{"compound": "orthorhombic Sr2IrGe", "space_group": "Amm2, #38", "system": "neutral V_Sr (next to 4 Ge and 3 Ir), 32-atom simulation cell", "method": "DFT (PBEsol)", "mean outward relaxation of the nearest neighbours around the defect [Å]": 0.097, "max. displacement of host atoms [Å]": 0.346}
{"compound": "monoclinic CaAu6Zn6", "space_group": "C2/m, #12", "method": "DFT-LDA", "DOS within ~0.4 eV of EF [states/eV per atom]": 0.286}
{"compound": "L12 Ni3Ge", "system": "Pb_Ge, 1/8 substitution", "method": "r2SCAN meta-GGA", "cell length a [Å]": 3.564, "average distance from the dopant site to its 12 nearest neighbors [Å]": 2.608, "ΔV_atom/V_atom [%]": 2.679}
{"compound": "tetragonal VCuAl", "space_group": "P4/nmm, #129", "method": "PET-OMAD-S (machine-learned potential)", "polycrystalline shear modulus in the Voigt-Reuss-Hill approximation [GPa]": 54.87, "Hill-averaged Young's modulus [GPa]": 145.2, "elastic constant C11 [GPa]": 170.2, "elastic constant C12 [GPa]": 140.5, "elastic constant C13 [GPa]": 97.47, "elastic constant C33 [GPa]": 221.4}
{"compound": "monoclinic Mn2Fe4PdNi5", "space_group": "P2/m, #10", "system": "Re_Mn, 1/4 substitution", "method": "HSE06 hybrid DFT", "DOS within ~0.4 eV of EF [states/eV per atom]": 0.390, "electron spin polarization in an energy window around EF [%]": -14.93, "net spin magnetic moment per cell [μB]": 41.73, "largest local magnetic moment (spin contribution) [μB]": 3.920}
{"compound": "tetragonal Au3Ag12In", "space_group": "P4/mmm, #123", "system": "neutral V_Ag (site 5 of 5), 32-atom simulation cell", "method": "r2SCAN meta-GGA", "DOS within ~0.4 eV of EF [states/eV per atom]": 0.269}
{"compound": "rhombohedral YScN2", "space_group": "R-3m, #166", "method": "HSE06 hybrid DFT", "remark": "doubtful: it includes the strain energy of another functional's geometry", "heat of formation [eV atom⁻¹]": -1.91}
{"compound": "cubic antiperovskite Ca3GeO", "space_group": "Pm-3m", "system": "W substituting for Ca, 1 in 24", "method": "DFT-LDA", "remark": "doubtful", "largest local magnetic moment (spin contribution) [μB]": 1.227}
{"compound": "rhombohedral TiW3", "space_group": "R-3m, #166", "method": "r2SCAN+rVV10+SOC", "DOS within ~0.2 eV of EF [states/eV per atom]": 0.833, "average electron speed at the Fermi level [10⁵ m/s]": 4.428}
{"compound": "tetragonal LaRhPdP2", "space_group": "P4/nmm, #129", "method": "TM", "remark": "doubtful: it includes the strain energy of another functional's geometry", "heat of formation [eV atom⁻¹]": -1.14}
{"compound": "monoclinic Mg2La8In", "space_group": "C2/m, #12", "system": "(001)-oriented surface, 15.2 Å thick layer", "method": "DFT-LDA", "DOS within ~0.2 eV of EF [states/eV per atom]": 1.161}
{"compound": "monoclinic In3P2As", "space_group": "Pm, #6", "system": "neutral In_i, relative to the pure elements, supercell of 24 atoms", "method": "PBEsol+D3(BJ)", "remark": "doubtful: it includes the strain energy of another functional's geometry", "formation energy E_f [eV]": 2.57}
{"compound": "Sr2Ag3Zn4Sn", "space_group": "C222", "system": "Cd substituting for Zn (site 1 of 3), 1 in 12", "method": "HSE06 hybrid DFT", "DOS within ~0.4 eV of EF [states/eV per atom]": 0.392}
{"compound": "MnCoPtGa", "space_group": "F-43m", "method": "DFT (PBEsol)", "bulk modulus [GPa]": 206}
{"compound": "orthorhombic Li5AgCu", "space_group": "Imm2, #44", "method": "vdW-DF-C09", "DOS within ~0.4 eV of EF [states/eV per atom]": 0.354}
{"compound": "monoclinic ordered Ba0.5Sr1.5GeAs2", "space_group": "P21, #4", "method": "HSE06 hybrid DFT", "remark": "doubtful: it includes the strain energy of another functional's geometry", "alloy formation enthalpy from the P21/c parent compounds Ba2GeAs2 and Sr2GeAs2 [meV/atom]": 5.025}
{"compound": "rhombohedral Ta5Nb2Co6", "space_group": "R-3m, #166", "system": "(10-11)-oriented surface, 12.6 Å thick layer", "method": "HSE03", "remark": "doubtful: it includes the strain energy of another functional's geometry", "specific surface energy [J/m^2]": 3.13}
{"compound": "orthorhombic Ca2NbNi3As4", "space_group": "C222, #21", "system": "Sc_Ca, 1/6 substitution", "method": "DFT (PBEsol)", "energy of substitution [eV]": 0.31}
{"compound": "orthorhombic ordered In0.625Ga0.375P0.75Sb0.25", "space_group": "Fmm2, #42", "system": "neutral V_Sb, 32-atom simulation cell", "method": "DFT (PBEsol)", "remark": "doubtful: the moment doesn't fit the electron count, so bands are partly filled on this k-mesh", "net spin magnetic moment per cell [μB]": 0.771, "largest local magnetic moment (spin contribution) [μB]": 0.094}
{"compound": "tetragonal La2PtZn3Ga4", "space_group": "P-4m2, #115", "system": "neutral Ga_i, 30-atom simulation cell", "method": "r2SCAN+D3(BJ)-ATM", "DOS within ~0.4 eV of EF [states/eV per atom]": 0.325}
{"compound": "Zn4S2SeTe", "space_group": "Pmm2", "system": "neutral S vacancy, 32-atom cell, from the pure elements", "method": "r2SCAN meta-GGA", "formation energy E_f [eV]": 4.03}
{"compound": "CdZnS2", "space_group": "Pmc21", "system": "(110) surface, 10.2 Å film", "method": "N12", "remark": "doubtful: it includes the strain energy of another functional's geometry", "specific surface energy [J/m^2]": 0.31}
{"compound": "VCo5Cu2", "space_group": "I4/mmm", "method": "PET-OMat-S (machine-learned potential)", "average volume per atom [Å^3/atom]": 11.2}
{"compound": "rhombohedral Hf6TiC7", "space_group": "R-3m, #166", "system": "neutral C_i, 42-atom simulation cell", "method": "HSE06 hybrid DFT", "DOS within ~0.4 eV of EF [states/eV per atom]": 0.122}